{"compound": "near-interface Se vacancy with one extra O atom in the a-Al2O3/1L WSe2 stack", "system": "1.6 Å into the monolayer WSe2 from interface 1", "method": "HSE06+D3(BJ)", "remark": "one site in one model; this method missed its lab check", "isotropic W-183 hyperfine coupling of the atom with the most spin (charge state -3) [MHz]": 29.3}